formula, theory, remark, result
"GaAs grown at 900 °C with anion share 0.75, incorporating 50% InAs and 10^20.1 mercury atoms per cm³", VASP (PBEsol), -, log10 of the p-type carrier density in 1/cm³ 20.10; chemical-potential supersaturation 0.240 eV
4H polytype of SiC containing 10^19.4 Al dopant atoms/cm³ after 1800 °C growth in a 10^−1 bar hydrogen ambient with anion share 1 followed by annealing at 1200 °C, our DFT code (r²SCAN), "hydrogen from H2 or its compound with the anion, whichever gives it the lower chemical potential", log10 of the p-type carrier density in 1/cm³ 18.64; acceptor binding energy 0.160 eV; compensating charge density (log10 of the value in cm⁻³) 13.38; chemical-potential supersaturation -0.735 eV